Compound & Space group & Case & Functional & Remark & Substitution energy [eV] \\
\hline
SrNiSi3 & I4mm, tetragonal & substitutional Al impurity at the Si site (5-fold site), 1 in 27 & r2SCAN+SOC & - & 0.25 \\
ZrCoSi & P21/m & As substituting for Si (next to 3 Co and 6 Zr), 1 in 12 & r2SCAN-L & doubtful: it includes the strain energy of another functional's geometry & -0.42 \\
15R-silicon carbide & - & substitutional Ru impurity at the Si site (site 2 of 5), 1 in 20 & r2SCAN+D3(BJ)-ATM & - & 4.21 \\
scandium(III) sulfide (Sc2S3) & - & substitutional Se impurity at the S site (3-fold site) in a sheet, 1 in 21 & r2SCAN & - & 0.39 \\
WAl4 & P1 & Pb substituting for W (11-fold site), 1 in 6 & PBEsol & - & 3.05 \\
ordered AgAl0.5Ga0.5Te2 & I-4, tetragonal & substitutional Ge impurity at the Al site, 1 in 4 & LAK & doubtful: it includes the strain energy of another functional's geometry & 1.76 \\
MnIn2GeO6 & R3, rhombohedral & substitutional Cu impurity at the Mn site, 1 in 4 & PBEsol & - & 1.57 \\
Th5Pb4 & P63/mcm, hexagonal & substitutional Sb impurity at the Pb site (9-fold site), 1 in 16 & r2SCAN+SOC & doubtful: it includes the strain energy of another functional's geometry & -1.07 \\
TiWCoPt & Pmmm, orthorhombic & substitutional Sc impurity at the Ti site, 1 in 8 & SevenNet-0 (machine-learned potential) & doubtful: it relaxed to a cell whose proportions differ from the given one's by over 8% & 0.30 \\
calcium silicon nitride (CaSiN2) & Pna21, orthorhombic & substitutional S impurity at the N site (site 2 of 2), 1 in 16 & BLYP & doubtful: it includes the strain energy of another functional's geometry & 2.64 \\
Ba2LuWO6 & Fm-3m & Y substituting for Lu, 1 in 4 & r2SCAN+SOC & doubtful: it includes the strain energy of another functional's geometry & 0.09 \\
Ta4Nb5 & P-3m1, trigonal & substitutional Mn impurity at the Ta site (next to 8 Nb), 1 in 16 & r2SCAN+rVV10 & doubtful: it includes the strain energy of another functional's geometry & 0.51 \\
In2AlAs3 & P63mc, hexagonal & substitutional Sn impurity at the In site (site 1 of 2), 1 in 16 & vdW-DF3-opt2 & doubtful: it includes the strain energy of another functional's geometry & 0.62 \\
In2Ga5Sb7 & P1 & Sn substituting for Sb (site 5 of 7), 1 in 14 & r2SCAN+SOC & - & 0.66 \\
BaPd2InAl & Cmme, orthorhombic & substitutional La impurity at the Ba site, 1 in 6 & r2SCAN & - & -0.67 \\
cadmium sulfide (CdS) & Cm, monoclinic & substitutional In impurity at the Cd site (site 6 of 6), 1 in 18 & LDA & doubtful: it includes the strain energy of another functional's geometry & 0.79 \\
Sr2MnTe2F2 & P-4m2 & Cu substituting for Mn, 1 in 4 & r2SCAN & - & 1.55 \\
Ti3AlC & C2/m, monoclinic & substitutional Sb impurity at the Ti site, 1 in 21 & SG4 & doubtful: it includes the strain energy of another functional's geometry & 3.65 \\
Mg2Ga & P31c & Ge substituting for Ga (9-fold site), 1 in 18 & PBEsol & doubtful: the cells may differ in a second way, such as a distortion that only some of them made, so their differences needn't come from the stated change & -0.07 \\
Mg3Pt2Sn2 & P63/mmc, hexagonal & substitutional Cu impurity at the Mg site (11-fold site), 1 in 18 & HSE06 & doubtful: it includes the strain energy of another functional's geometry & 0.37 \\
FeSi-type RuSi & P213 & Au substituting for Si, 1 in 16 & BEEF-vdW & - & 3.50 \\
ordered Hf0.5Zr0.5V2 & F-43m, cubic & substitutional W impurity at the Hf site, 1 in 4 & LDA & doubtful: it includes the strain energy of another functional's geometry & -0.17 \\
Be12Fe & I4/mmm & Cu substituting for Fe, 1 in 4 & HSE06 & - & -0.20 \\
ordered BiSbSe0.5Te2.5 & C2/m, monoclinic & substitutional Sn impurity at the Bi site, 1 in 6 & HSE06+D3(BJ) & doubtful: it includes the strain energy of another functional's geometry & 0.27 \\
Ba2ZrSnO6 & I4/mmm, tetragonal & substitutional S impurity at the O site, 1 in 18 & mBEEF & doubtful: it includes the strain energy of another functional's geometry & 3.88 \\
PdFeCl4 & I-4 & Cr substituting for Fe, 1 in 4 & PET-OMat-S (machine-learned potential) & - & -0.21 \\
chalcopyrite silver aluminum selenide & - & substitutional Sc impurity at the Al site, 1 in 10 & HSE06 & - & -1.53 \\
Fe2RhPd & P4/mmm, tetragonal & substitutional Li impurity at the Pd site, 1 in 8 & SevenNet-0 (machine-learned potential) & - & -0.13 \\
ZrTiTa2N4 & Pmm2 & Pb substituting for Ti, 1 in 4 & optB88-vdW & doubtful: it includes the strain energy of another functional's geometry & 7.51 \\
TaIrSi & Pnma & Mn substituting for Ta, 1 in 8 & r2SCAN+rVV10 & - & 1.15 \\
Sn3Ge3Se5Te & P3m1 & Bi substituting for Sn (site 2 of 3), 1 in 9 & PBEsol & - & 0.64 \\
magnesium aluminate (MgAl2O4) & Cmcm, orthorhombic & substitutional Co impurity at the Al site, 1 in 20 & PBEsol & - & 6.16 \\